First-principles data

At the PBEsol level, Mg at the Ru(0001)/N-terminated WC-type TaN(0001) coincidence interface (1.01 nm² of interface per solute atom, surface cell ratio 16:13, relative rotation 13.9°, residual TaN strain 2.2% / 2.2%) (remark: not checked against measurements; an idealized interface, with no sites tried inside the TaN) shows a solute segregation energy to the lowest-energy site from a substitutional site in bulk Ru (negative if bound) of -2.23 eV.
According to r2SCAN, Ge at the (11-21)[1-100] symmetric tilt grain boundary in hcp Ru (substituting for Ru 1.9 Å from the boundary plane, one solute atom per 0.84 nm²) (remark: this method missed its lab check) has an E_seg relative to a substitutional site in bulk Ru (negative if bound) of -0.38 eV.
According to r2SCAN, germanium at the coincidence-lattice interface between Ru(0001) and the Si-terminated (111) face of cubic 3C-SiC (substitutional at the most loosely packed Ru site, 0.76 nm² per solute, 4:3 supercell matching, rotation 30°, in-plane strain in SiC of 1.4% and 1.4%) (remark: not checked against measurements; an idealized interface, with no sites tried inside the SiC) has an E_seg relative to a substitutional site in bulk Ru (negative if bound) of -0.67 eV.
At the r2SCAN level, interfacial Fe in the Ru(0001)/Ti-TiN(111) coincidence interface (Ti-terminated TiN) (solute replacing Ru, d = 1.2 Å from the interface plane, solute density 1/1.01 nm⁻², coincidence cell 16:13, twist 13.9°, ε(TiN) = 0.3%, 0.3%) (remark: not checked against measurements; an idealized interface, with no sites tried inside the TiN) shows an E_seg relative to a substitutional site in bulk Ru (negative if bound) of -0.25 eV.